| Formula | Symmetry | Case | Functional | Remark | Initial-state O 1s core-level binding energy shift relative to the pristine crystal for an atom 4.5 Å from the defect center [eV] | Initial-state O 1s core-level binding energy shift relative to the pristine crystal for an atom 4.9 Å from the defect center [eV] |
|---|---|---|---|---|---|---|
| monoclinic HfO2 | P21/c | N on O's site next to a vacancy of O, charge +3, on the O site with 3 Hf at 2.04 to 2.14 Å | DFT-r2SCAN | such values missed their lab check | 0.78 | 0.87 |